Simulation summary

According to DFT (PBEsol), Mg2CdHgS2Se2 [Pmm2, no. 25] (+3% biaxial strain in (010), no Poisson relaxation) (remark: doubtful) has a direction-averaged optical dielectric constant of 6.402 and a static refractive index n(0) averaged over directions of 2.530.